DFT results

Task: estimate the r2SCAN+rVV10 result for a t-Hf0.5Zr0.5O2 (112) slab in vacuum (P42/nmc, 8 cation layers) (layered order with alternate Hf and Zr planes, 3.6 × 3.6 × 5.2 Å reference cell for indices, -1.5% biaxial lattice strain, no surface passivation) (remark: not checked against measurements).
Answer: surface energy γ (mean of both faces, relative to the equally strained crystal) 1.95 J/m2, formation energy from unstrained monoclinic (P21/c) bulk 652.0 meV per cation, energy of the equally strained parent crystal relative to the unstrained bulk monoclinic (P21/c) phase 110.3 meV per cation and absolute vacuum-level difference between the two surfaces 0.06 eV

Task: estimate the LDA on r2SCAN+rVV10 geometries result for a slab model of the orthorhombic Pca21 HfO2 (001) surface (free-standing, 6 cation layers) (polar axis c, in-plane lattice relaxed, with areas as cut, with 1 × (OH⁻ added on the positive face and H⁺ added on the negative face) per 26 Å² cell) (remark: not checked against measurements).
Answer: surface energy γ (mean of both faces, relative to the crystal and free H2O at 0 K) 1.32 J/m2, energy above the monoclinic bulk (space group P21/c), with H2O referenced to the free molecule at 0 K 408.3 meV per cation and parent bulk phase energy with the monoclinic (P21/c) bulk set to zero 48.6 meV per cation

Q: What does r2SCAN+rVV10 give for a free-standing (101) film of 8 cation layers cut from polar orthorhombic (Pca21) ZrO2 (polar axis c, with 1 × (F⁻ added on the positive face and O replaced by F on the negative face) per 37 Å² cell) (remark: not checked against measurements)?
A: The surface energy γ (mean of both faces, relative to the crystal and free HF and H2O at 0 K) is 1.22 J/m2, the formation energy relative to bulk monoclinic P21/c and gas-phase HF and H2O at 0 K is 386.3 meV per cation, the parent bulk phase energy with the monoclinic (P21/c) bulk set to zero is 34.8 meV per cation, the reaction energy per pair of surface charges added to the bare film, consuming HF and releasing H2O (negative = favorable) is -4.296 eV, the ΔE_vac (P+ surface minus P− surface) is -0.67 eV and the IE shift vs. bare film (from bulk Ev, avg. of both faces) is 0.44 eV.